* a-InGaZnO4 at a low density of 5.24 g/cm³, O atom (neighbours Ga at 1.92 Å (which has 4 O), Zn at 1.98 Å (4 O), Zn at 2.04 Å (4 O), In at 2.24 Å (4 O); 3.11 Å from the defect) at an O vacancy (charge +1; the missing O was bonded to 1 In, 1 Ga and 1 Zn; nearest metals In at 2.3 Å, Zn at 2.6 Å, Zn at 2.8 Å, Ga at 2.9 Å and In at 3.1 Å): r2SCAN meta-GGA (remark: a learned potential made the glass; it may ionize in a larger cell; this form is never the stable one in HSE06) net s spin on the atom (in its PAW sphere) 0.013 electrons, net p spin on the atom (in its PAW sphere) 0.049 electrons
* gas-phase reaction Ga(NEtMe) → Ga + NEtMe: CCSD(T)//PBE0-D3(BJ) (remark: not checked against measurements) bond dissociation enthalpy at 298 K 308.2 kJ/mol